According to PBEsol on r2SCAN geometries, the P PKA in InP (indium phosphide) in F-43m (bonded to 4 In, 144-atom cell at 0 K, kicked about 3° off [111], 68° from pointing at a bonded neighbour, on a line that passes 2.2 Å from the In atom 4.4 Å ahead, one trajectory after a recoil of 9.09 eV) (remark: not checked against measurements) has an E_stored (relaxed defect configuration) of 4.60 eV.
According to r2SCAN molecular dynamics, the Si PKA in SiC (silicon carbide) in P6_3mc (4H polytype, on one of the polytype's inequivalent sites, bonded to 4 C, 192-atom cell at 0 K, kicked along [1 -0.61 -0.39 0.7], 33° from pointing at a bonded neighbour, on a line that passes 0.7 Å from the Si atom 3.0 Å ahead) (remark: not checked against measurements) has a stored energy of the relaxed damage for a recoil energy of 81 eV of 6.46 eV and a stored energy of the relaxed damage for a recoil energy of 88.7 eV of 10.44 eV.
According to r2SCAN meta-GGA, the O PKA in HfO2 (hafnia) (monoclinic baddeleyite structure, axes a < b < c, β = 99°, bonded to 3 Hf, 192-atom cell at 0 K, kicked along [0.28 -0.91 -1], 45° from pointing at a bonded neighbour, on a line that passes 0.3 Å from the O atom 2.5 Å ahead, one trajectory after a recoil of 39.1 eV) (remark: not checked against measurements) has an E_stored (relaxed defect configuration) of 5.08 eV.
At the RPBE on r2SCAN geometries level, the Sb PKA in Sb2Te3 (antimony(III) telluride) (tetradymite structure, bonded to 6 Te, 140-atom cell at 0 K, at r2SCAN+rVV10's lattice, kicked along [-0.38 -0.62 1 0.15], 31° from pointing at a bonded neighbour, on a line that passes 1.5 Å from the Te atom 2.6 Å ahead, one trajectory after a recoil of 7.57 eV) (remark: not checked against measurements) shows an E_stored (relaxed defect configuration) of 1.13 eV.
According to r2SCAN meta-GGA, a recoiling Si atom in SiO2 (α-quartz structure, bonded to 4 O, 180-atom cell at 0 K, kicked about 3° off [11-20], 56° from pointing at a bonded neighbour, on a line that passes 0.3 Å from the Si atom 4.9 Å ahead, one trajectory after a recoil of 35.7 eV) (remark: not checked against measurements) has an E_stored (relaxed defect configuration) of 6.78 eV.
At the r2SCAN meta-GGA level, a recoiling Al atom in AlF3 (α-AlF3 structure, bonded to 6 F, 176-atom cell at 0 K, kicked about 3° off [11-20], 38° from pointing at a bonded neighbour, on a line that passes 0.2 Å from the Al atom 4.8 Å ahead, one trajectory after a recoil of 61.6 eV) (remark: not checked against measurements) shows an E_stored (relaxed defect configuration) of 11.06 eV.
At the r2SCAN meta-GGA level, a recoiling B atom in BN (hexagonal BN structure, bonded to 3 N, 192-atom cell at 0 K, at r2SCAN+rVV10's lattice, kicked about 3° off [-1010], 3° from pointing at a bonded neighbour, on a line that passes 0.1 Å from the N atom 1.4 Å ahead, one trajectory after a recoil of 39.1 eV) (remark: not checked against measurements) shows an E_stored (relaxed defect configuration) of 9.31 eV.
According to r2SCAN molecular dynamics, the O PKA in InGaZnO4 (IGZO) (layered, Ga/Zn-ordered structure, axes b < a < c, bonded to 3 In and 1 Zn, 182-atom cell at 0 K, kicked along [0.54 -0.85 1], 38° from pointing at a bonded neighbour, on a line that passes 0.7 Å from the O atom 4.7 Å ahead) (remark: not checked against measurements) has a stored energy of the relaxed damage for a recoil energy of 18.8 eV of 6.06 eV and a stored energy of the relaxed damage for a recoil energy of 20.6 eV of 6.03 eV.
At the HSE06 on r2SCAN geometries level, a recoiling N atom in GaN in P63mc (wurtzite structure, bonded to 4 Ga, 192-atom cell at 0 K, kicked along [0.11 0.08 -0.19 -1], 10° from pointing at a bonded neighbour, on a line that passes 0.3 Å from the Ga atom 1.9 Å ahead, one trajectory after a recoil of 32.6 eV) (remark: not checked against measurements) shows an E_stored (relaxed defect configuration) of 8.04 eV.
According to HSE06 on r2SCAN geometries, the Ga PKA in InGaAs2 (CuAu-ordered zinc blende structure, bonded to 4 As, 144-atom cell at 0 K, kicked about 3° off [001], 55° from pointing at a bonded neighbour, on a line that passes 1.9 Å from the As atom 4.6 Å ahead, one trajectory after a recoil of 14.3 eV) (remark: not checked against measurements) has an E_stored (relaxed defect configuration) of 5.36 eV.
At the PBEsol on r2SCAN geometries level, a recoiling Al atom in Al2O3 (corundum structure, bonded to 6 O, 190-atom cell at 0 K, kicked about 3° off [000-1], 61° from pointing at a bonded neighbour, on a line that passes 0.2 Å from the Al atom 3.8 Å ahead, one trajectory after a recoil of 15.7 eV) (remark: not checked against measurements) shows an E_stored (relaxed defect configuration) of 2.28 eV.